Simulation summary

amorphous silicon-nitrogen-oxygen (36.4 at.% Si, 18.2 at.% N and 45.5 at.% O), Cl_N defect; hybrid DFT (HSE06) (remark: this method missed its lab check in oxides; a learned potential made the glass; HSE06 spreads holes too much in silica; only 3 of 6 sites gave a value); standard deviation over sites of the vertical level above valence band (charge +2 to +1) 0.41 eV
amorphous lanthanum-oxygen (40 at.% La and 60 at.% O), Ni_i defect; hybrid DFT (HSE06) (remark: this method missed its lab check; a learned potential made the glass; often inside a band); standard deviation over sites of the vertical level above valence band (charge +2 to +3) 0.19 eV